| Formula | Case | Method | Remark | Result |
|---|---|---|---|---|
| Ga2O3 with an amorphous structure | O atom (bonded to 3 Ga at 1.91 to 1.98 Å), non-defective cell, melt-quench realization 6 | r²SCAN with semicore states | such values missed their lab check; a learned potential made the glass | ¹⁷O quadrupole coupling constant (C_Q) 3.89 MHz |
| amorphous In-Zn-O with In:Zn = 5:1 | O atom (bonded to 4 In at 2.07 to 2.23 Å), non-defective cell, melt-quench realization 3 | r²SCAN with semicore states | such values missed their lab check; a learned potential made the glass; the sign means little, as η is near 1 | ¹⁷O quadrupole coupling constant (C_Q) -1.46 MHz |
| amorphous In-Ga-O with In:Ga = 2:1 | O atom (bonded to 2 In and 1 Ga; 2.70 Å from the defect) at interstitial H (charge -1; as a hydroxyl; nearest metals Ga at 2.4 Å, In at 2.5 Å, In at 2.7 Å, In at 2.9 Å and In at 3.0 Å) | HSE06 on r²SCAN geometries | such values missed their lab check; a learned potential made the glass; the structure isn't a minimum in HSE06; it may ionize in a larger cell; metals trap two of the electrons, and in HSE06 such forms are almost never as stable as charge +1 | ¹⁷O quadrupole coupling constant (C_Q) 4.67 MHz |
| amorphous In-Zn oxide (In:Zn = 1:1) | O atom (bonded to 1 In and 2 Zn; to 2 In and 2 Zn without the defect; 2.90 Å from the defect) at an O vacancy (charge 0; the missing O was bonded to 1 In and 2 Zn; nearest metals In at 1.2 Å, Zn at 1.8 Å, Zn at 1.8 Å, In at 3.4 Å and Zn at 3.5 Å) | HSE06 on r²SCAN geometries | such values missed their lab check; a learned potential made the glass | ¹⁷O quadrupole coupling constant (C_Q) 3.81 MHz |
| amorphous Ga-Zn oxide (Ga:Zn = 2:1) | O atom (bonded to 2 Ga and 1 Zn; 3.18 Å from the defect) at an O vacancy (charge +2; the missing O was bonded to 2 Ga and 1 Zn; nearest metals Ga at 2.3 Å, Zn at 2.3 Å, Ga at 2.4 Å, Ga at 3.1 Å and Ga at 3.4 Å) | LAK on r²SCAN geometries | such values missed their lab check; a learned potential made the glass | ¹⁷O quadrupole coupling constant (C_Q) 4.87 MHz |
| amorphous In-Ga-O with In:Ga = 1:1 | O atom (bonded to 1 In and 2 Ga; 3.93 Å from the defect) at an O vacancy holding one H (charge +1; as H on metal; the missing O was bonded to 1 In and 2 Ga; nearest metals Ga at 1.9 Å, In at 2.2 Å, Ga at 2.4 Å, Ga at 2.9 Å and Ga at 3.5 Å) | LAK on r²SCAN geometries | such values missed their lab check; a learned potential made the glass | ¹⁷O quadrupole coupling constant (C_Q) 5.32 MHz |
| a-In–Ga–Zn–O with cation ratio In:Ga:Zn = 1:3:6 | O atom (bonded to 4 Zn; 3.11 Å from the defect) at interstitial H (charge -1; as H on metal; nearest metals Zn at 1.7 Å, Zn at 1.7 Å, Ga at 2.9 Å, Zn at 3.1 Å and Ga at 3.4 Å) | HSE06 on r²SCAN geometries | such values missed their lab check; a learned potential made the glass; usually not the lowest form at this charge | ¹⁷O quadrupole coupling constant (C_Q) 2.35 MHz |
| amorphous In-Ga-Zn oxide (In:Ga:Zn = 3:2:1) | O atom (bonded to 2 In and 2 Ga; 3.90 Å from the defect) at an O vacancy (charge 0; the missing O was bonded to 3 In; nearest metals In at 1.9 Å, In at 1.9 Å, In at 2.5 Å, In at 3.0 Å and Ga at 3.4 Å) | DFT (r2SCAN) | such values missed their lab check; a learned potential made the glass | ¹⁷O quadrupole coupling constant (C_Q) 2.44 MHz; asymmetry parameter of the nuclear quadrupole interaction 0.81 |